amorphous sp²-bonded BN, one HF molecule, at one cell's bottleneck, in a ring of 9 B and 9 N atoms, centred 2.15 Å from the nearest atom of the undisturbed glass, closest contact H to N 1.45 Å, at the transition state | r²SCAN+rVV10 (remark: the glass is a bond-switching model; for the intact gas, which may also react with the glass) | highest harmonic frequency from the guest-only partial Hessian 2930 cm⁻¹ | ω_harm of the guest (2nd highest mode, fixed host) 890 cm⁻¹ | 3rd highest harmonic frequency of the guest (host atoms fixed) 870 cm⁻¹ | 4th highest guest harmonic frequency in the frozen-host approximation 390 cm⁻¹ | 5th highest guest harmonic frequency in the frozen-host approximation 130 cm⁻¹
glassy SiO₂, one He atom, single-cell bottleneck in a ring containing 7 silicon and 7 oxygen atoms, center-to-nearest-atom distance 2.29 Å in the pristine glass, closest approach 2.38 Å between He and O, evaluated at the transition state | r²SCAN+rVV10 (remark: a learned potential made the glass) | highest harmonic frequency from the guest-only partial Hessian 370 cm⁻¹ | ω_harm of the guest (2nd highest mode, fixed host) 300 cm⁻¹
amorphous phosphosilicate with a 1:8 phosphorus-to-silicon atom ratio (represented by Si₃₂P₄O₇₄), one Cl2 molecule, saddle-point configuration at one model cell's migration bottleneck, inside a ring containing 9 Si, 1 P and 10 O, centre 1.9 Å from the nearest atom of the guest-free glass, minimum guest–host distance 2.76 Å (Cl–O) | r²SCAN+rVV10 (remark: the glass is a bond-switching model) | highest harmonic frequency from the guest-only partial Hessian 530 cm⁻¹ | ω_harm of the guest (2nd highest mode, fixed host) 240 cm⁻¹ | 3rd highest harmonic frequency of the guest (host atoms fixed) 220 cm⁻¹ | 4th highest guest harmonic frequency in the frozen-host approximation 170 cm⁻¹ | 5th highest guest harmonic frequency in the frozen-host approximation 140 cm⁻¹
carbon-doped oxide (SiCOH) with two CH3 for every three Si (amorphous Si₂₇C₁₈O₄₅H₅₄ model), one Ne atom, most stable site in a single supercell, center 2.87 Å from the nearest unperturbed host atom, shortest guest–host distance d(Ne–H) = 2.90 Å, static | r²SCAN+rVV10 (remark: the glass is a bond-switching model) | highest harmonic frequency from the guest-only partial Hessian 50 cm⁻¹ | ω_harm of the guest (2nd highest mode, fixed host) 40 cm⁻¹ | 3rd highest harmonic frequency of the guest (host atoms fixed) 30 cm⁻¹
B/P co-doped amorphous silica (3 B and 2 P per 14 Si, Si₂₈B₆P₄O₇₅ supercell), one NH3 molecule, saddle-point configuration at one model cell's migration bottleneck, inside a ring containing 9 Si, 1 P and 10 O, centre 2.12 Å from the nearest atom of the guest-free glass, minimum guest–host distance 1.93 Å (H–O) | r²SCAN+rVV10 (remark: the glass is a bond-switching model; a lower path may be missing) | 7th highest guest harmonic frequency in the frozen-host approximation 540 cm⁻¹ | 8th highest guest harmonic frequency in the frozen-host approximation 390 cm⁻¹ | 9th highest guest harmonic frequency in the frozen-host approximation 350 cm⁻¹ | 10th highest guest harmonic frequency in the frozen-host approximation 310 cm⁻¹ | 11th highest guest harmonic frequency in the frozen-host approximation 220 cm⁻¹
hydrogenated amorphous silicon nitride (SiN:H) with 20% H (modelled as Si44N62H26), one CH4 molecule, at one cell's lowest site, centred 2.1 Å from the nearest atom of the undisturbed glass, closest contact H to H 1.76 Å, at rest | r²SCAN+rVV10 (remark: the glass is a bond-switching model) | 7th highest guest harmonic frequency in the frozen-host approximation 1330 cm⁻¹ | 8th highest guest harmonic frequency in the frozen-host approximation 1320 cm⁻¹ | 9th highest guest harmonic frequency in the frozen-host approximation 1300 cm⁻¹ | 10th highest guest harmonic frequency in the frozen-host approximation 440 cm⁻¹ | 11th highest guest harmonic frequency in the frozen-host approximation 320 cm⁻¹ | 12th highest guest harmonic frequency in the frozen-host approximation 280 cm⁻¹
amorphous SiOCN with 11% H (modelled as Si40O40N18C10H14), one CH4 molecule, at one cell's lowest site, centred 2.76 Å from the nearest atom of the undisturbed glass, closest contact H to H 2.38 Å, at rest | r²SCAN+rVV10 (remark: the glass is a bond-switching model) | 13th highest guest harmonic frequency in the frozen-host approximation 130 cm⁻¹ | 14th highest guest harmonic frequency in the frozen-host approximation 110 cm⁻¹ | 15th highest guest harmonic frequency in the frozen-host approximation 80 cm⁻¹
hydrogenated amorphous carbon (a-C:H) with 36% H (modelled as C96H54), one NH3 molecule, at one cell's bottleneck, in a ring of 21 C atoms, centred 1.25 Å from the nearest atom of the undisturbed glass, closest contact H to H 1.65 Å, at the transition state | r²SCAN+rVV10 (remark: the glass is a bond-switching model; for the intact gas, which may also react with the glass) | 7th highest guest harmonic frequency in the frozen-host approximation 580 cm⁻¹ | 8th highest guest harmonic frequency in the frozen-host approximation 390 cm⁻¹ | 9th highest guest harmonic frequency in the frozen-host approximation 270 cm⁻¹ | 10th highest guest harmonic frequency in the frozen-host approximation 210 cm⁻¹ | 11th highest guest harmonic frequency in the frozen-host approximation 180 cm⁻¹
glassy Al₃O₃N, one H2 molecule, single-cell bottleneck in a ring containing 4 aluminum and 4 oxygen atoms, center-to-nearest-atom distance 1.89 Å in the pristine glass, closest approach 1.96 Å between H and O, evaluated at the transition state | r²SCAN+rVV10 (remark: a learned potential made the glass; bonds of the glass change; for the intact gas, which may also react with the glass) | highest harmonic frequency from the guest-only partial Hessian 4320 cm⁻¹ | ω_harm of the guest (2nd highest mode, fixed host) 1190 cm⁻¹ | 3rd highest harmonic frequency of the guest (host atoms fixed) 1140 cm⁻¹ | 4th highest guest harmonic frequency in the frozen-host approximation 1070 cm⁻¹ | 5th highest guest harmonic frequency in the frozen-host approximation 730 cm⁻¹
Si₂₂C₂₂O₃₃H₆₆ model of organosilicate glass (SiCOH) with a methyl-to-silicon ratio of 1, one CH4 molecule, most stable site in a single supercell, center 2.64 Å from the nearest unperturbed host atom, shortest guest–host distance d(H–H) = 2.31 Å, static | r²SCAN+rVV10 (remark: the glass is a bond-switching model) | highest harmonic frequency from the guest-only partial Hessian 3140 cm⁻¹ | ω_harm of the guest (2nd highest mode, fixed host) 3130 cm⁻¹ | 3rd highest harmonic frequency of the guest (host atoms fixed) 3120 cm⁻¹ | 4th highest guest harmonic frequency in the frozen-host approximation 3000 cm⁻¹ | 5th highest guest harmonic frequency in the frozen-host approximation 1550 cm⁻¹ | 6th highest guest harmonic frequency in the frozen-host approximation 1540 cm⁻¹
carbon-doped oxide (SiCOH) with one CH3 for every three Si (amorphous Si₃₀C₁₀O₅₅H₃₀ model), one N2 molecule, single-cell bottleneck, center-to-nearest-atom distance 1.34 Å in the pristine glass, closest approach 2.47 Å between N and H, evaluated at the transition state | r²SCAN+rVV10 (remark: the glass is a bond-switching model) | highest harmonic frequency from the guest-only partial Hessian 2490 cm⁻¹ | ω_harm of the guest (2nd highest mode, fixed host) 190 cm⁻¹ | 3rd highest harmonic frequency of the guest (host atoms fixed) 170 cm⁻¹ | 4th highest guest harmonic frequency in the frozen-host approximation 120 cm⁻¹ | 5th highest guest harmonic frequency in the frozen-host approximation 100 cm⁻¹
Si₄₂C₁₀O₆₄ model of amorphous silicon oxycarbide containing 9 at.% carbon and no hydrogen, one H2 molecule, saddle-point configuration at one model cell's migration bottleneck, inside a ring containing 12 Si, 1 C and 11 O, centre 2.84 Å from the nearest atom of the guest-free glass, minimum guest–host distance 2.49 Å (H–O) | r²SCAN+rVV10 (remark: the glass is a bond-switching model) | highest harmonic frequency from the guest-only partial Hessian 4390 cm⁻¹ | ω_harm of the guest (2nd highest mode, fixed host) 310 cm⁻¹ | 3rd highest harmonic frequency of the guest (host atoms fixed) 280 cm⁻¹ | 4th highest guest harmonic frequency in the frozen-host approximation 200 cm⁻¹ | 5th highest guest harmonic frequency in the frozen-host approximation 150 cm⁻¹
hydrogenated amorphous silicon, with 10% H (modelled as H12Si108), one CO molecule, at one cell's lowest site, centred 2.5 Å from the nearest atom of the undisturbed glass, closest contact O to H 2.53 Å, at rest | r²SCAN+rVV10 (remark: a learned potential made the glass; for the intact gas, which may also react with the glass) | highest harmonic frequency from the guest-only partial Hessian 2150 cm⁻¹ | ω_harm of the guest (2nd highest mode, fixed host) 140 cm⁻¹ | 3rd highest harmonic frequency of the guest (host atoms fixed) 120 cm⁻¹ | 4th highest guest harmonic frequency in the frozen-host approximation 120 cm⁻¹ | 5th highest guest harmonic frequency in the frozen-host approximation 80 cm⁻¹ | 6th highest guest harmonic frequency in the frozen-host approximation 60 cm⁻¹
glassy Ta₂O₅, one H2 molecule, single-cell bottleneck in a ring containing 5 tantalum and 5 oxygen atoms, center-to-nearest-atom distance 1.69 Å in the pristine glass, closest approach 1.92 Å between H and O, evaluated at the transition state | r²SCAN+rVV10 (remark: a learned potential made the glass) | highest harmonic frequency from the guest-only partial Hessian 4330 cm⁻¹ | ω_harm of the guest (2nd highest mode, fixed host) 990 cm⁻¹ | 3rd highest harmonic frequency of the guest (host atoms fixed) 880 cm⁻¹ | 4th highest guest harmonic frequency in the frozen-host approximation 790 cm⁻¹ | 5th highest guest harmonic frequency in the frozen-host approximation 440 cm⁻¹
amorphous Al2SiO5, one N2 molecule, at one cell's bottleneck, in a ring of 4 Al, 2 Si and 6 O atoms, centred 1.95 Å from the nearest atom of the undisturbed glass, closest contact N to O 2.46 Å, at the transition state | r²SCAN+rVV10 (remark: a learned potential made the glass; bonds of the glass change) | highest harmonic frequency from the guest-only partial Hessian 2470 cm⁻¹ | ω_harm of the guest (2nd highest mode, fixed host) 330 cm⁻¹ | 3rd highest harmonic frequency of the guest (host atoms fixed) 260 cm⁻¹ | 4th highest guest harmonic frequency in the frozen-host approximation 250 cm⁻¹ | 5th highest guest harmonic frequency in the frozen-host approximation 200 cm⁻¹
amorphous TiO2, one H2O molecule, at one cell's lowest site, centred 2.32 Å from the nearest atom of the undisturbed glass, closest contact H to O 1.95 Å, at rest | r²SCAN+rVV10 (remark: a learned potential made the glass; for the intact gas, which may also react with the glass) | highest harmonic frequency from the guest-only partial Hessian 3550 cm⁻¹ | ω_harm of the guest (2nd highest mode, fixed host) 3490 cm⁻¹ | 3rd highest harmonic frequency of the guest (host atoms fixed) 1580 cm⁻¹ | 4th highest guest harmonic frequency in the frozen-host approximation 720 cm⁻¹ | 5th highest guest harmonic frequency in the frozen-host approximation 630 cm⁻¹ | 6th highest guest harmonic frequency in the frozen-host approximation 550 cm⁻¹
organosilicate glass (SiCOH) with 25% of its bridges as Si-CH₂-Si (Si₃₂C₁₆O₄₈H₃₂ model), one NH3 molecule, saddle-point configuration at one model cell's migration bottleneck, inside a ring containing 9 Si, 3 C and 6 O, centre 2.07 Å from the nearest atom of the guest-free glass, minimum guest–host distance 1.94 Å (H–O) | r²SCAN+rVV10 (remark: the glass is a bond-switching model) | highest harmonic frequency from the guest-only partial Hessian 3590 cm⁻¹ | ω_harm of the guest (2nd highest mode, fixed host) 3590 cm⁻¹ | 3rd highest harmonic frequency of the guest (host atoms fixed) 3470 cm⁻¹ | 4th highest guest harmonic frequency in the frozen-host approximation 1650 cm⁻¹ | 5th highest guest harmonic frequency in the frozen-host approximation 1650 cm⁻¹ | 6th highest guest harmonic frequency in the frozen-host approximation 1110 cm⁻¹
amorphous SiCN:H dielectric whose H atomic fraction is 21% (represented by Si₄₆N₃₂C₂₆H₂₈), one CO2 molecule, most stable site in a single supercell, center 1.59 Å from the nearest unperturbed host atom, shortest guest–host distance d(O–H) = 1.94 Å, static | r²SCAN+rVV10 (remark: the glass is a bond-switching model; for the intact gas, which may also react with the glass) | 7th highest guest harmonic frequency in the frozen-host approximation 140 cm⁻¹ | 8th highest guest harmonic frequency in the frozen-host approximation 120 cm⁻¹ | 9th highest guest harmonic frequency in the frozen-host approximation 70 cm⁻¹
B-doped silica glass with B/Si = 4/15 (simulated as Si₃₀B₈O₇₂), one H2 molecule, single-cell bottleneck in a ring containing 7 silicon and 7 oxygen atoms, center-to-nearest-atom distance 2.06 Å in the pristine glass, closest approach 2.16 Å between H and O, evaluated at the transition state | r²SCAN+rVV10 (remark: the glass is a bond-switching model) | highest harmonic frequency from the guest-only partial Hessian 4430 cm⁻¹ | ω_harm of the guest (2nd highest mode, fixed host) 610 cm⁻¹ | 3rd highest harmonic frequency of the guest (host atoms fixed) 450 cm⁻¹ | 4th highest guest harmonic frequency in the frozen-host approximation 380 cm⁻¹ | 5th highest guest harmonic frequency in the frozen-host approximation 280 cm⁻¹
a-SiO_x with x = 1.75 (simulation cell: Si₄₀O₇₀), one Ar atom, single-cell bottleneck in a ring containing 7 silicon and 6 oxygen atoms, center-to-nearest-atom distance 2.17 Å in the pristine glass, closest approach 2.62 Å between Ar and O, evaluated at the transition state | r²SCAN+rVV10 (remark: the glass is a bond-switching model) | highest harmonic frequency from the guest-only partial Hessian 260 cm⁻¹ | ω_harm of the guest (2nd highest mode, fixed host) 180 cm⁻¹
amorphous SiBCN (hydrogen content 8 at.%, cell composition Si₂₈B₂₄N₅₄C₈H₁₀), one CH4 molecule, most stable site in a single supercell, center 2.84 Å from the nearest unperturbed host atom, shortest guest–host distance d(H–H) = 2.43 Å, static | r²SCAN+rVV10 (remark: the glass is a bond-switching model; for the intact gas, which may also react with the glass) | 7th highest guest harmonic frequency in the frozen-host approximation 1320 cm⁻¹ | 8th highest guest harmonic frequency in the frozen-host approximation 1310 cm⁻¹ | 9th highest guest harmonic frequency in the frozen-host approximation 1300 cm⁻¹ | 10th highest guest harmonic frequency in the frozen-host approximation 180 cm⁻¹ | 11th highest guest harmonic frequency in the frozen-host approximation 140 cm⁻¹ | 12th highest guest harmonic frequency in the frozen-host approximation 110 cm⁻¹
glassy Y₂O₃, one H2O molecule, most stable site in a single supercell, center 2.45 Å from the nearest unperturbed host atom, shortest guest–host distance d(H–O) = 1.54 Å, static | r²SCAN+rVV10 (remark: a learned potential made the glass; for the intact gas, which may also react with the glass) | highest harmonic frequency from the guest-only partial Hessian 2850 cm⁻¹ | ω_harm of the guest (2nd highest mode, fixed host) 2420 cm⁻¹ | 3rd highest harmonic frequency of the guest (host atoms fixed) 1590 cm⁻¹ | 4th highest guest harmonic frequency in the frozen-host approximation 1120 cm⁻¹ | 5th highest guest harmonic frequency in the frozen-host approximation 1050 cm⁻¹ | 6th highest guest harmonic frequency in the frozen-host approximation 870 cm⁻¹
glassy Si₄O₅N₂, one CO2 molecule, saddle-point configuration at one model cell's migration bottleneck, inside a ring containing 6 Si, 3 N and 3 O, centre 1.77 Å from the nearest atom of the guest-free glass, minimum guest–host distance 2.40 Å (C–O) | r²SCAN+rVV10 (remark: a learned potential made the glass; for the intact gas, which may also react with the glass) | highest harmonic frequency from the guest-only partial Hessian 2400 cm⁻¹ | ω_harm of the guest (2nd highest mode, fixed host) 1340 cm⁻¹ | 3rd highest harmonic frequency of the guest (host atoms fixed) 600 cm⁻¹ | 4th highest guest harmonic frequency in the frozen-host approximation 570 cm⁻¹ | 5th highest guest harmonic frequency in the frozen-host approximation 300 cm⁻¹ | 6th highest guest harmonic frequency in the frozen-host approximation 270 cm⁻¹
a-SiO₂ with OH:Si = 1:6 (Si₃₆O₇₅H₆ cell), one CO2 molecule, single-cell bottleneck, center-to-nearest-atom distance 0.7 Å in the pristine glass, closest approach 1.97 Å between O and H, evaluated at the transition state | r²SCAN+rVV10 (remark: the glass is a bond-switching model; a lower path may be missing) | highest harmonic frequency from the guest-only partial Hessian 2410 cm⁻¹ | ω_harm of the guest (2nd highest mode, fixed host) 1350 cm⁻¹ | 3rd highest harmonic frequency of the guest (host atoms fixed) 630 cm⁻¹ | 4th highest guest harmonic frequency in the frozen-host approximation 620 cm⁻¹ | 5th highest guest harmonic frequency in the frozen-host approximation 210 cm⁻¹ | 6th highest guest harmonic frequency in the frozen-host approximation 190 cm⁻¹
hydrogenated amorphous silicon carbide (SiC:H) with 42% H (modelled as Si40C44H60), one Ar atom, at one cell's bottleneck, centred 0.98 Å from the nearest atom of the undisturbed glass, closest contact Ar to H 2.23 Å, at the transition state | r²SCAN+rVV10 (remark: the glass is a bond-switching model; the top is approximate, as no saddle converged) | highest harmonic frequency from the guest-only partial Hessian 260 cm⁻¹ | ω_harm of the guest (2nd highest mode, fixed host) 220 cm⁻¹
amorphous Si3N4, one Ne atom, at one cell's bottleneck, in a ring of 6 Si and 6 N atoms, centred 1.69 Å from the nearest atom of the undisturbed glass, closest contact Ne to N 2.15 Å, at the transition state | r²SCAN+rVV10 (remark: a learned potential made the glass; bonds of the glass change; the top is approximate, as no saddle converged) | highest harmonic frequency from the guest-only partial Hessian 450 cm⁻¹ | ω_harm of the guest (2nd highest mode, fixed host) 360 cm⁻¹
glassy Al₂O₃, one Ar atom, TS for passage through one cell's bottleneck, a ring of 5 Al and 5 O, centre 1.9 Å from the closest atom of the undisturbed matrix, closest approach of Ar to Al 2.46 Å | r²SCAN+rVV10 (remark: a learned potential made the glass; bonds of the glass change) | highest harmonic frequency from the guest-only partial Hessian 310 cm⁻¹ | ω_harm of the guest (2nd highest mode, fixed host) 260 cm⁻¹